Simulation summary

DFT (PBEsol) predicts that tetragonal Cd₂MgTe₄Zn (P4̄m2, #115) (superlattice with 1/1 periodicity) (remark: doubtful) has a static permittivity of 10.7.